Within r2SCAN, an In atom (bonded to 5 O at 2.07 to 2.36 Å) in low-density a-InGaZnO$_{4}$ model with ρ = 5.24 g·cm⁻³ (quenched structure 5, no defects) (remark: such values missed their lab check, which had only other elements; a learned potential made the glass) is found to have a C_Q (e²qQ/h) of ¹¹⁵In of -155 MHz and an EFG asymmetry parameter η of 0.31.